Q: What does LC-ωPBE-D3(BJ)/SMD//B3LYP-D4 give for the Si(NH$_{2}$)$_{2}$(OH)-NHSiH$_{3}$ + HF reaction in water (Si–N bond breaking, silicon nitride cluster model) (4 further explicit waters, etchant at 1 mol/L, associative path) (remark: this method missed its lab check)?
A: The Gibbs energy of the third intermediate relative to the separated reactants (adduct, 25 °C) is -10.4 kJ/mol, the Gibbs energy of the fourth transition state relative to the separated reactants (Si-N breaks, 25 °C) is 0.8 kJ/mol and the Gibbs energy of the product complex relative to the separated reactants (25 °C) is -65.4 kJ/mol.